fluorinated w-ZnO(10-10) (11.9 F/nm²), reaction Zn* + 2 F* + HCl(g) → Zn vacancy + ZnFCl(g) + HF(g) at a top Zn atom (originally bonded to 4 F and 1 O), 1.34 nm² cell by ωB97M-V//r2SCAN+rVV10 (remark: r2SCAN+rVV10 missed its lab check on which materials etch; the surface is metastable, as it has a lower form) → overall reaction energy per atom removed 1.99 eV
fluorinated beta-Ga₂O₃(010), 11.6 F/nm², reaction Ga* + 3 F* + Sn(acac)2(g) → Ga vacancy + GaF2(acac)(g) + SnF(acac)(g) at a top Ga atom (originally bonded to 3 F and 2 O), 1.37 nm² cell by RPBE//r2SCAN+rVV10 (remark: r2SCAN+rVV10 missed its lab check on which materials etch; the surface is metastable, as it has a lower form) → overall reaction energy per atom removed 0.91 eV
amorphous HfOF₂, reaction Hf* + 4 F* + 4 Al(CH3)3(g) → Hf vacancy + Hf(CH3)4(g) + 4 AlF(CH3)2(g) at a top Hf atom (originally bonded to 6 F), 1.39 nm² cell by r2SCAN+rVV10 (remark: this method missed its lab check on which materials etch; one site of one small amorphous model) → overall reaction energy per atom removed 4.12 eV
fluorinated α-Al₂O₃(0001), θ(F) = 10.2 nm⁻², reaction Al* + 3 F* + SiI4(g) → Al vacancy + AlF2I(g) + SiFI3(g) at a top Al atom (originally bonded to 3 F and 3 O), in a rebuilt form of the surface, 1.37 nm² cell by ωB97M-V//r2SCAN+rVV10 (remark: r2SCAN+rVV10 missed its lab check on which materials etch; the starting site has a lower form; the surface has many rebuilt forms, and lower ones may exist) → overall reaction energy per atom removed 4.33 eV
HfF₄(100) with one added HfF₄ unit, reaction Hf* + 4 F* + PMe3(g) → HfF4(PMe3)(g) at the added Hf atom (originally bonded to 6 F), 1.52 nm² cell by r2SCAN+rVV10 (remark: not checked against measurements) → overall reaction energy per atom removed 1.12 eV
ScF3(100) at its fivefold site, reaction Sc* + 3 F* + SiI4(g) → Sc vacancy + ScF2I(g) + SiFI3(g) at a top Sc atom (originally bonded to 5 F), 1.62 nm² cell by ωB97M-V//r2SCAN+rVV10 (remark: r2SCAN+rVV10 missed its lab check on which materials etch; the vacancy's form may be peculiar to r2SCAN+rVV10) → overall reaction energy per atom removed 5.06 eV
(111) facet of CdF₂, reaction Cd* + 2 F* + 2 Hhfac(g) → Cd vacancy + Cd(hfac)2(g) + 2 HF(g) at a top Cd atom (originally bonded to 7 F), 1.50 nm² cell by r2SCAN+rVV10 (remark: this method missed its lab check on which materials etch) → overall reaction energy per atom removed 3.61 eV
NiCl2(10-14), reaction Ni* + 2 Cl* + 2 Hdmae(g) → Ni vacancy + Ni(dmae)2(g) + 2 HCl(g) (dmae = 2-dimethylaminoethoxide) at a top Ni atom (originally bonded to 5 Cl), 1.44 nm² cell by ωB97M-V//r2SCAN+rVV10 (remark: r2SCAN+rVV10 missed its lab check on which materials etch; another spin state is close in energy) → overall reaction energy per atom removed 3.29 eV
periodic bulk crystal of MgF₂ (P42/mnm), etch reaction MgF2(s) + Hhfac(g) → MgF(hfac)(g) + HF(g) by ωB97M-V//r2SCAN+rVV10 (remark: only r2SCAN+rVV10 has a lab check's verdict) → overall reaction energy per atom removed 3.27 eV
(110) facet of NiF₂, reaction Ni* + 2 F* + Hhfac(g) → Ni vacancy + NiF(hfac)(g) + HF(g) at a top Ni atom (originally bonded to 5 F), 1.20 nm² cell by rev-vdW-DF2//r2SCAN+rVV10 (remark: r2SCAN+rVV10 missed its lab check on which materials etch) → overall reaction energy per atom removed 3.45 eV
periodic bulk crystal of AlF₃ (R-3c), etch reaction AlF3(s) + 3 HNMe2(g) → Al(NMe2)3(g) + 3 HF(g) by rev-vdW-DF2//r2SCAN+rVV10 (remark: only r2SCAN+rVV10 has a lab check's verdict) → overall reaction energy per atom removed 5.85 eV
InF3(01-12), reaction In* + 3 F* + Ga(NMe2)3(g) → In vacancy + InF2(NMe2)(g) + GaF(NMe2)2(g) at a top In atom (originally bonded to 6 F), 1.17 nm² cell by r2SCAN+rVV10 (remark: this method missed its lab check on which materials etch) → overall reaction energy per atom removed 4.72 eV
periodic bulk crystal of ZrF₄ (C2/c), etch reaction ZrF4(s) + 3 Hhfac(g) → ZrF(hfac)3(g) + 3 HF(g) by ωB97M-V//r2SCAN+rVV10 (remark: only r2SCAN+rVV10 has a lab check's verdict) → overall reaction energy per atom removed 1.98 eV
LaF3(0001), reaction La* + 3 F* + 2 pyridine(g) → La vacancy + LaF3(py)2(g) (py = pyridine) at a top La atom (originally bonded to 9 F), 1.33 nm² cell by ωB97M-V//r2SCAN+rVV10 (remark: not checked against measurements) → overall reaction energy per atom removed 4.48 eV
fluorine-terminated m-ZrO₂(-111) with a F surface density of 18.0 nm⁻², reaction Zr* + 4 F* + CO(g) → Zr vacancy + ZrF4(CO)(g) at a top Zr atom (originally bonded to already come out onto the surface, 6.4 Å from its site, and has 6 F), in a rebuilt form of the surface, 1.33 nm² cell by ωB97M-V//r2SCAN+rVV10 (remark: not checked against measurements; the surface has many rebuilt forms, and lower ones may exist; the surface is metastable, as it has a lower form) → overall reaction energy per atom removed 2.24 eV
m-HfO₂(-111) chlorinated to 9.2 Cl per nm², reaction Hf* + 4 Cl* + 3 C2H6(g) → Hf vacancy + HfCl(C2H5)3(g) + 3 HCl(g) at a top Hf atom (originally bonded to 4 O and 3 Cl), 1.31 nm² cell by ωB97M-V//r2SCAN+rVV10 (remark: r2SCAN+rVV10 missed its lab check on which materials etch; includes the strain of a crowded layer; may include a rearrangement of the surface) → overall reaction energy per atom removed 8.48 eV
periodic bulk crystal of CuCl₂ (C2/m), etch reaction CuCl2(s) + Hacac(g) → CuCl(acac)(g) + HCl(g) by r2SCAN+rVV10 → overall reaction energy per atom removed 1.53 eV
unpassivated NiO(100) surface, reaction Ni* + 2 CH3OH(g) → Ni vacancy holding 2 H + Ni(OCH3)2(g) at a top Ni atom (originally bonded to 5 O), 1.38 nm² cell by HSE06-D3(BJ)//r2SCAN+rVV10 (remark: r2SCAN+rVV10 missed its lab check on which materials etch) → overall reaction energy per atom removed 2.29 eV
periodic bulk crystal of SrF₂ (Fm-3m), etch reaction SrF2(s) + H2(g) → SrHF(g) + HF(g) by HSE06-D3(BJ)//r2SCAN+rVV10 (remark: only r2SCAN+rVV10 has a lab check's verdict) → overall reaction energy per atom removed 6.68 eV
bulk Co (P63/mmc), etch reaction Co(s) + 4 PF3(g) → Co(PF3)4(g) by r2SCAN+rVV10 (remark: a structure isn't fully relaxed) → overall reaction energy per atom removed -1.90 eV
unpassivated Cr₂O₃(01-12) surface, reaction Cr* + 3 Hacac(g) → Cr vacancy holding 3 H + Cr(acac)3(g) at a top Cr atom (originally bonded to 5 O), 1.32 nm² cell by rev-vdW-DF2//r2SCAN+rVV10 (remark: r2SCAN+rVV10 missed its lab check on which materials etch) → overall reaction energy per atom removed -1.86 eV
bulk YF3 (Pnma), etch reaction YF3(s) + 3 Hhfac(g) → Y(hfac)3(g) + 3 HF(g) by ωB97M-V//r2SCAN+rVV10 (remark: only r2SCAN+rVV10 has a lab check's verdict) → overall reaction energy per atom removed 2.82 eV
bulk MgCl2 (R-3m), etch reaction MgCl2(s) + PEt3(g) → MgCl2(PEt3)(g) by r2SCAN+rVV10 → overall reaction energy per atom removed 1.41 eV
fluorine-terminated m-ZrO₂(-111) with a F surface density of 18.0 nm⁻², reaction Zr* + 4 F* + 4 H2(g) → Zr vacancy + ZrH4(g) + 4 HF(g) at a top Zr atom (originally bonded to already come out onto the surface, 6.4 Å from its site, and has 6 F), in a rebuilt form of the surface, 1.33 nm² cell by r2SCAN+rVV10 (remark: this method missed its lab check on which materials etch; the surface has many rebuilt forms, and lower ones may exist; the surface is metastable, as it has a lower form) → overall reaction energy per atom removed 12.22 eV